Simulation summary

Formula  Symmetry  System  Method  Result
HfRh2As2  P-3m1  -  MVS  density of states within about 0.4 eV of the Fermi energy 0.507 states/eV per atom
IrIn4  No. 69  -  HSE06  density of states within about 0.4 eV of the Fermi energy 0.491 states/eV per atom
NiSnBi2  No. 156  -  TASK  density of states within about 0.4 eV of the Fermi energy 0.563 states/eV per atom
NbSe2  No. 186  -  GFN1-xTB (tight binding)  density of states within about 0.4 eV of the Fermi energy 0.998 states/eV per atom
Hf2CrCd  No. 123  -  TM  density of states within about 0.4 eV of the Fermi energy 0.974 states/eV per atom
La2FeRuAl6  No. 123  m/n superlattice, m = 1, n = 1  HSE06  density of states within about 0.4 eV of the Fermi energy 0.239 states/eV per atom
ordered Ni2Ge0.5Si0.5  No. 123  -  WC  density of states within about 0.4 eV of the Fermi energy 0.472 states/eV per atom
VSeS  P3m1  3 + 3 superlattice  HSE06+D3(BJ)  density of states within about 0.4 eV of the Fermi energy 0.177 states/eV per atom; electron spin polarization in an energy window around E_F 63.10 %; maximum local spin moment 1.454 μB
MoNi3Pd4  No. 115  -  r2SCAN  density of states within about 0.4 eV of the Fermi energy 1.193 states/eV per atom
ordered Mo0.5W0.5Al5  No. 150  m/n superlattice, m = 2, n = 2  r2SCAN  density of states within about 0.4 eV of the Fermi energy 0.177 states/eV per atom
Y10BC  No. 10  m/n superlattice, m = 1, n = 1  r2SCAN  density of states within about 0.4 eV of the Fermi energy 1.301 states/eV per atom
MgTaPtAu  P4mm  3 + 3 superlattice  TPSS  density of states within about 0.4 eV of the Fermi energy 0.483 states/eV per atom